Calculated properties

Within rev-vdW-DF2, AlH(CH3)2Br adsorbed on Al/Sc-terminated Al3Sc(111) (remark: some starts fell apart, so it may be short-lived) is found to have a Al-H bond length within the adsorbate of 1.83 Å.
The As<sub>O</sub> defect in monoclinic ZrO<sub>2</sub> (#14) (charge 0, spin 1/2, on the O site with 3 Zr at a mean 2.09 Å, about C1 symmetry, nucleus: O with 3 Zr at 2.03 to 2.29 Å, 2.62 Å from the atom with the most spin) was studied in PBEsol on HSE06 geometries (remark: this charge is never the stable one), where its isotropic ¹⁷O hyperfine coupling a equals -15.9 MHz, its axial ¹⁷O hyperfine coupling b (A∥ = a + 2b) equals -11.7 MHz, its quadrupole coupling eQVzz/h of ¹⁷O equals -0.35 MHz and its net spin on the atom (in its Voronoi cell) equals 0.080 electrons.
Within PBEsol ΔSCF on r2SCAN+rVV10 geometries, a surface Ir atom (bonded to 9 Ir, and to Cl of the adsorbate; 0.1 Å above the adsorbate-free surface's top heavy atom) beside intact adsorbed SiMe3Cl on clean Ir(111) (adsorbate coverage of 0.98 per nm²) (remark: its lab check passed, but had no case like this; at best metastable, as a reacted form is lower) is found to have a core-level Ir 4f7/2 binding energy (from the Fermi level, calibrated to one measured line) of 60.53 eV and a core-level Ir 4f7/2 binding-energy shift (relative to the substrate's own line) of -0.28 eV.
Within DD-r2SCAN, the N<sub>Si</sub> defect in zinc-blende Si<sub>0.5</sub>Ge<sub>0.5</sub> (ordered alloy, total magnetic moment 1 μB for q = 0 and 0 μB for q = -1, metastable configuration for q = -1) (remark: the same atoms are lower as another defect; such values missed their lab check) is found to have a relaxation energy (charge 0, from the geometry of charge -1) of 0.04 eV, a Huang Rhys factor (charge 0, from the geometry of charge -1) of 1.3, an effective phonon energy (charge 0, along the 0/-1 configuration coordinate) of 27 meV, a relaxation energy (charge -1, from the geometry of charge 0) of 0.04 eV, a Huang Rhys factor (charge -1, from the geometry of charge 0) of 1.3 and an effective phonon energy (charge -1, along the 0/-1 configuration coordinate) of 27 meV.
The Y<sub>Mo</sub> defect in rhombohedral MoS<sub>2</sub> was studied in hybrid DFT (HSE06) (remark: not checked against measurements), where its highest stable charge equals 0.00 e.
Within r2SCAN+rVV10, initially bare Al(110), after adsorbing 13.3 H per nm² (0.90 nm² cell) (remark: a rebuilt layer, which a real surface needn't reach) is found to have a mean Bader charge (added H bonded to 2 Al) of -0.85 e and a mean H-Al bond length (added H bonded to 2 Al) of 1.759 Å.
the gas-phase DEA reaction InClI<sub>2</sub> + e⁻ → InI<sub>2</sub> + Cl⁻ was studied in B2GP-PLYP-D3(BJ)//ωB97X-D3(BJ) (remark: not checked against measurements), where its thermochemical threshold energy at 0 K equals 0.02 eV.
Within DFT (r2SCAN), the Cu<sub>i</sub> defect in YAG (Y<sub>3</sub>Al<sub>5</sub>O<sub>12</sub>) (remark: this charge state isn't settled) is found to have a distance from the Cu atom to its nearest neighbour, O (charge +3) of 1.81 Å.
The (Li<sub>Zn</sub> + H<sub>i</sub>) complex in wurtzite ZnO (charge 0, C3v symmetry, local vibrational mode: the 3rd highest of 5, shared by the defect's Li and H, 2-fold degenerate) was studied in HSE06 at r2SCAN's lattice (remark: its lab check passed, but had no case like this; may lie within the host's longitudinal optical band), where its harmonic wavenumber equals 603 cm-1.
Within DFT (r2SCAN), an In atom (bonded to 5 O; 3.38 Å from the defect) at interstitial H (charge -1; as H on metal; nearest metals In at 1.8 Å, Zn at 1.8 Å, In at 3.0 Å, Zn at 3.1 Å and Zn at 3.2 Å) in amorphous InGaZnO_x (In/Ga/Zn molar ratio 2/1/2) (remark: such values missed their lab check, which had only other elements; a learned potential made the glass; usually not the lowest form at this charge) is found to have a quadrupole coupling C_Q of ¹¹⁵In of -175 MHz and a field-gradient asymmetry η of 0.77.
a single W adatom on a 1-ML pseudomorphic Re overlayer on Ru(0001) was studied in transition-state theory on RPBE with r2SCAN+rVV10's prefactor (remark: not checked against measurements; the added element's arrangement is assumed), where its rate per path of hopping in the easiest direction (25 °C) equals 6900 s⁻¹, its rate per path of hopping in the easiest direction (100 °C) equals 360000 s⁻¹, its rate per path of hopping in the easiest direction (250 °C) equals 3.2e+07 s⁻¹ and its rate per path of hopping in the easiest direction (400 °C) equals 3.9e+08 s⁻¹.
Within hybrid DFT (HSE06), B2 CaPd (structure optimized with r2SCAN) is found to have a product ρλ of resistivity and mean free path (constant mean free path) of 15.6 ×10⁻¹⁶ Ω m².
Within LDA on r2SCAN+rVV10 geometries, a short-circuited Al(111)/wurtzite GaN(0001)/Al(111) capacitor (8 cation planes thick, fcc Al strained to fit the film, single domain) (remark: not checked against measurements; an electrode reconstructed; an interface reacted; sensitive to the k-mesh) is found to have an out-of-plane electric field in the film (negative if it opposes the polarization) of 0.7 MV/cm.
Within optB88-vdW//rev-vdW-DF2, hP12-WB<sub>2</sub> (#194) (remark: not checked against measurements) is found to have a harmonic enthalpy of formation at 298 K of -0.305 eV/atom.
O at the Cu(111)‖3C-SiC(111) coincidence interface, SiC being Si-terminated (area per solute 0.72 nm², supercell with 13:9 surface cells, rotation angle 13.9°, in-plane strains in SiC of -1.4% and -1.4%) was studied in RPBE (remark: the same calculation in r2SCAN missed its lab check; an idealized interface, with no sites tried inside the SiC; the conductor would break within itself first; includes a transfer of charge that parted faces wouldn't have), where its Rice-Wang change in the work of separation per solute atom (negative if embrittling) (solute on the SiC fracture surface) equals -1.53 eV.
Within LAK ΔSCF on r2SCAN geometries, an In atom (neighbours O at 2.08, 2.10, 2.13, 2.14 and 2.42 Å; nearest metal In at 3.16 Å; 3.72 Å from the defect) at interstitial H (charge +1; as a hydroxyl; nearest metals In at 2.6 Å, In at 2.6 Å, In at 3.0 Å, In at 3.1 Å and In at 3.2 Å) in amorphous InGaZnO_x (In/Ga/Zn molar ratio 10/1/1) (remark: not checked against measurements; a learned potential made the glass; includes a lasting rearrangement of the glass; without the cell's charged background, about 0.2 eV higher per unit of positive charge) is found to have a core-level In 3d binding-energy shift (relative to its element's mean in the defect-free film) of 0.59 eV.